First-principles data

Cu<sub>5</sub>Ca [P6/mmm]
functional: DFT-r2SCAN
small-sphere absorption in water over the 400–700 nm range: 26 μm²/μm³
small-sphere absorption in water over the 700–1350 nm range: 3.1 μm²/μm³

Ru<sub>2</sub>HfSc [P4/mmm]
functional: DFT-r2SCAN
small-sphere absorption in water over the 400–700 nm range: 12 μm²/μm³
small-sphere absorption in water over the 700–1350 nm range: 8.0 μm²/μm³

V<sub>3</sub>C [Pnma]
functional: DFT-r2SCAN
small-sphere absorption in water over the 400–700 nm range: 10 μm²/μm³
small-sphere absorption in water over the 700–1350 nm range: 3.6 μm²/μm³

Rh<sub>2</sub>MnAs [Immm]
functional: DFT-r2SCAN
small-sphere absorption in water over the 400–700 nm range: 12 μm²/μm³
small-sphere absorption in water over the 700–1350 nm range: 5.3 μm²/μm³

Pt<sub>6</sub>NiSi<sub>2</sub> [C2/m]
functional: DFT-r2SCAN
small-sphere absorption in water over the 400–700 nm range: 17 μm²/μm³
small-sphere absorption in water over the 700–1350 nm range: 3.6 μm²/μm³

AuCo<sub>3</sub>Sc<sub>4</sub> [P4/mmm]
functional: DFT-r2SCAN
small-sphere absorption in water over the 400–700 nm range: 14 μm²/μm³
small-sphere absorption in water over the 700–1350 nm range: 8.5 μm²/μm³

Na2PdCl5 [Cmcm]
functional: r2SCAN+rVV10
small-sphere absorption in water over the 400–700 nm range: 13 μm²/μm³
small-sphere absorption in water over the 700–1350 nm range: 20 μm²/μm³

Mg14AgIn [P4/mmm]
functional: DFT-r2SCAN
small-sphere absorption in water over the 400–700 nm range: 5.4 μm²/μm³
small-sphere absorption in water over the 700–1350 nm range: 1.2 μm²/μm³

Sc2Cd2C [R-3m]
functional: DFT-r2SCAN
small-sphere absorption in water over the 400–700 nm range: 18 μm²/μm³
small-sphere absorption in water over the 700–1350 nm range: 4.5 μm²/μm³

Mg5Pd2Ga5 [C2/m]
functional: DFT-r2SCAN
small-sphere absorption in water over the 400–700 nm range: 12 μm²/μm³
small-sphere absorption in water over the 700–1350 nm range: 3.5 μm²/μm³

BaPdAuZn [R3m]
functional: DFT-r2SCAN
small-sphere absorption in water over the 400–700 nm range: 26 μm²/μm³
small-sphere absorption in water over the 700–1350 nm range: 6.0 μm²/μm³

InCu<sub>2</sub>La<sub>3</sub> [P4/mmm]
functional: DFT-r2SCAN
small-sphere absorption in water over the 400–700 nm range: 20 μm²/μm³
small-sphere absorption in water over the 700–1350 nm range: 6.1 μm²/μm³